Crystal & Space group & Case & Theory & Remark & Result \\
\hline
bare Cu(111) & - & ordered monolayer of the thiol C11H25NS (R-SH → RS* + ½ H2, R = 11-aminoundecyl), 3.64 molecules per nm², 1 per cell & BEEF-vdW on rev-vdW-DF2 geometries & this kind of calculation missed its lab check; without the metal adatoms that real thiolates bind; such changes were mostly too negative & change in work function on coating -0.21 eV \\
amorphous In-Ga-Zn-O (In:Ga:Zn = 5:1:6) & - & O atom (bonded to 2 Ga and 1 Zn; 3.68 Å from the defect) at interstitial H (charge +1; as a hydroxyl; nearest metals Zn at 2.6 Å, Ga at 2.7 Å, Zn at 2.8 Å, Zn at 2.8 Å and In at 2.9 Å) & r2SCAN & not checked against measurements; a learned potential made the glass; without the cell's charged background, about 0.2 eV higher per unit of positive charge; with the core hole its sign may differ & initial-state O 1s binding-energy shift (relative to its element's mean in the defect-free film) 0.13 eV; initial-state O 1s binding-energy shift (relative to the same atom without the defect) 0.06 eV \\
Si(100)-(2×1):H surface (initially one H per dimer atom) with HCl added at a coverage of 0.8 nm⁻² & - & recoil ejection of SiH2 from the surface, kick along the outward normal to the group SiH2 as a whole, which has 2 Si-Si bonds to the surface and whose Si lies 1.78 Å below the highest atom, 1.18 nm² cell at 0 K, one trajectory after a recoil of 6.438 eV & r²SCAN molecular dynamics & - & greatest force pulling the SiH2 back 3.58 eV/Å; rise of the SiH2 at the greatest force 0.97 Å; angle of its flight from the normal (as the SiH2 comes clear) 24 degrees; kinetic energy of its lateral motion (as the SiH2 comes clear) 0.02 eV; kinetic energy of its rotation and vibration (as the SiH2 comes clear) 0.25 eV; kinetic energy of the slab (as the SiH2 comes clear) 0.82 eV \\
planar-constrained hexagonal h-Ga0.75Sc0.25N with 2.08% of the cations replaced by In & - & stress-free, one quasi-random Ga35Sc12InN48 cell & PBEsol & the same calculation in HSE06 missed its lab check & calculated band gap (counting any defect levels) 1.54 eV \\
hydrolysis of the Si–O bond in the SiO2 cluster model Si(OH)2F-OSiH3 by H2O in aqueous solution & - & 3 further explicit waters, in pure water, associative path & PBE0-D3(BJ)/SMD//B3LYP-D4 & this method missed its lab check & Gibbs energy of the fourth transition state relative to the separated reactants (Si-O breaks, 25 °C) 53.8 kJ/mol; Gibbs energy of the product complex relative to the separated reactants (25 °C) 14.5 kJ/mol \\
Si44N62H26 model of a-SiN:H with 20% hydrogen content & - & reaction Si-H + H2S → Si-SH + H2 of one molecule with one Si-H bond, at one 1.48 Å bond picked for a low product, with the attacked Si bonded to 1 H and 3 N, and the leaving H to 1 Si & PBE0-D3(BJ) on r²SCAN+rVV10 geometries & the same calculation in r2SCAN+rVV10 missed its lab check on reaction energies; the glass is a bond-switching model & reaction energy (from the free gas and the empty glass, with the by-product removed to the gas, negative if favourable) -0.98 eV \\
NiSi(010) surface step Si3H8(ad) → SiH3SiHSiH3(ad) + H(ad) (Ni/Si-terminated, cell edges b < a < c) & - & - & optB88-vdW//rev-vdW-DF2 & not checked against measurements; an adsorbate has partly split; the surface itself rearranges; a bond is so stretched that an adsorbate may be little more than its pieces & reaction energy (each species adsorbed separately) -0.78 eV \\
wurtzite BeO & - & magnesium substitutional on beryllium (MgBe), charge -2, no free-carrier scattering, 1e20 defects/cm³, averaged over directions & r²SCAN + T-matrix and Boltzmann transport & this method missed its lab check on dopants that give free carriers; the defect's scattering is probably a little low & lattice thermal conductivity at 300 K (free paths limited by boundaries to 20 nm) 33.4 W/(m K); lattice thermal conductivity at 300 K (free paths limited by boundaries to 100 nm) 56.1 W/(m K); lattice thermal conductivity at 300 K (free paths limited by boundaries to 1000 nm) 72.9 W/(m K) \\
cobalt segregated at the Cu(111)∥N-terminated wz-AlN(000-1) coincidence interface & - & most stable site, one solute atom per 0.72 nm², matched at 13:9 surface cells, rotated by 13.9°, AlN strained by -2.2% and -2.2% & r2SCAN & an idealized interface, with no sites tried inside the AlN & shortest Co-N distance from the solute 2.31 Å; shortest Co-Cu distance from the solute 2.46 Å; shortest Co-Al distance from the solute 2.80 Å; Bader charge of the Co solute 0.57 e; Hirshfeld magnetic moment of the Co solute 2.00 μB; Voronoi volume of the Co solute 12.9 Å³ \\
dissociation of adsorbed MoO(NH)Cl into adsorbed MoONCl and H on Mo/N-terminated β-Mo2N(001) & - & - & harmonic transition-state theory on rev-vdW-DF2 & this method missed its lab check on barriers & log10 of the forward rate constant in s⁻¹ (200 °C) 4.3; log10 of the forward rate constant in s⁻¹ (300 °C) 5.9; log10 of the forward rate constant in s⁻¹ (400 °C) 7.0; log10 of the backward rate constant in s⁻¹ (300 °C, per site at unit coverages) 2.3 \\
amorphous InGaZnO4 surface with OH at an areal density of 6.9 nm⁻² & - & C atom (bonded to H, 2 C and Mg; C-C 1.39 to 1.47 Å, C-Mg 2.56 Å) of intact adsorbed MgCp2, coverage 0.86 per nm² & PBEsol ΔSCF on r²SCAN+rVV10 geometries & not checked against measurements; one small patch, and a learned potential made the glass; the surface is metastable, as it has a lower form; partly dissociated, with a bond stretched by over 18%; a bond of the surface opens & core-level C 1s binding-energy shift (relative to C bonded to H, 2 C and Mg in gaseous MgCp2) -1.28 eV \\
orthorhombic N2 O1 Si2 & #36 & aluminum substitutional on silicon (AlSi), charge -1, C1 symmetry & PBEsol at r²SCAN's lattice & - & bond length Al-O (at the defect) 1.724 Å \\
aqueous-phase ligand exchange [Ca(H2O)8]²⁺ + HPO4²⁻ → [Ca(HPO4)(H2O)7] + H2O & - & ligand, in any protonation state: phosphate & ωB97M-V/SMD//B3LYP-D4 with 12 explicit outer waters & this method missed its lab check; the method's mean absolute error on like measurements is 1.8 log units & log10 of the binding constant at 25 °C 5.2; standard Gibbs energy of reaction at 25 °C -29.5 kJ/mol \\
HfO2 in the antipolar Pbca structure, dual-substituted on the cation sublattice with 12.5% Sc and 12.5% Nb & - & stress-free, one quasi-random Hf24Sc4Nb4O64 cell & r²SCAN+rVV10 & not checked against measurements & shortest edge of the pseudocubic cell 4.966 Å; middle edge of the pseudocubic cell 5.031 Å; longest edge of the pseudocubic cell 5.199 Å \\
gaseous InF(NH2)2⁺ & - & doublet, cation of: diamidofluoroindium & ωB97X-D3(BJ) & - & zero-point energy 1.383 eV; lowest harmonic wavenumber 88 cm-1; highest harmonic wavenumber 3668 cm-1 \\
near-interface Ga_Hf in an a-HfO2/a-InGaZn4O7 stack & - & 6.1 Å into the amorphous HfO2 from interface 1, at a site bonded to 7 O & r2SCAN & one site in one model; a metastable level in HSE06; includes a wider rearrangement of the stack; the same calculation in HSE06 missed its lab check & transition level above valence band of amorphous InGaZn4O7 (+1/0) 0.99 eV \\
the reactant complex of the gas-phase ligand exchange MoO2Br2 + Al(C2H5)3 → MoO2(C2H5)Br + Al(C2H5)2Br & - & singlet & ωB97M-V//ωB97X-D3(BJ) & not checked against measurements & enthalpy at 298 K relative to the separated reactants -50.2 kJ/mol \\
clean W(110) & - & reaction MoCl5 → MoCl5* (between the inhibitors) at a full inhibitor layer of ethanol (bound by EtOH → C2H5O* + ½ H2; 6.7 per nm²), less one molecule per cell,, 1.48 nm² cell & optB88-vdW//r²SCAN+rVV10 & not checked against measurements; the inhibitors move aside, over an unknown barrier; the reference layer relaxed to a lower form & reaction energy (from the separated reactants to the adsorbed products) -3.41 eV \\
In-substituted wurtzite Al0.67Sc0.33N (4.17% cation-site substitution) & - & stress-free, one quasi-random Al30Sc16In2N48 cell, lowest unconstrained path found for polarization reversal in 48 formula units & HSE06 on r²SCAN+rVV10 geometries & not checked against measurements & switching barrier 63.6 meV per formula unit \\
gas-phase dissociation HfCpBr → HfCp + Br & - & - & PBE0-D3(BJ)//ωB97X-D3(BJ) & not checked against measurements; a ground state's spin is unsure & bond dissociation energy at 0 K 4.82 eV \\
CO2 adsorbed on Ir(111) with a precoverage of 3.9 CH nm⁻² & - & 1.03 nm² cell & r²SCAN+rVV10//rev-vdW-DF2 & the same calculation in rev-vdW-DF2 missed its lab check on clean surfaces & adsorption energy (negative if bound) -0.30 eV; change in adsorption energy from the clean surface (positive if weaker) -0.04 eV \\
second activated complex formed as NH3 breaks the Si–N bond of Si(NH2)3–NHSiH3 (a cluster mimicking silicon nitride) in aqueous medium & - & 3 further explicit waters, etchant at 1 mol/L, associative path; at this point: H transfer & B3LYP-D4/C-PCM & - & Si-N distance (bond to the leaving group) 1.917 Å; magnitude of the imaginary frequency 781 cm-1 \\
an N dangling bond (backed by two Si) near the interface of Si3N4 on the polar faces of Al0.25Ga0.75N & - & 1.8 Å into the amorphous Si3N4 from interface 2, the N face, (000-1), of Al0.25Ga0.75N against Si3N4, total charge 0, reaction: among the atoms of N• + H2, a step that breaks N-H and N-H and forms N-Si, N-H and Si-H & RPBE & one path at one site in one model; a more direct path may be much lower; not checked against measurements & forward barrier 1.95 eV \\
β-Si3N4(0001) with 6.0 × 10¹⁴ Cl/cm² and 6.0 × 10¹⁴ NH/cm² & - & etch step (*N)2(*NH)SiCl + HF(g) + HF(g) → (*N)2(*NH)SiF + HCl(g) + HF(g) (HF replacing Cl, with a second HF as the proton's relay), 1.50 nm² cell & transition-state theory on rev-vdW-DF2//r²SCAN+rVV10 & r2SCAN+rVV10 missed its lab check on barriers & log10 of the rate constant of crossing the barrier in s⁻¹ (from the adsorbed state, 25 °C) -14.2; log10 of the rate constant of crossing the barrier in s⁻¹ (from the adsorbed state, 250 °C) -3.8; log10 of the rate constant of crossing the barrier in s⁻¹ (from the adsorbed state, 600 °C) 1.7 \\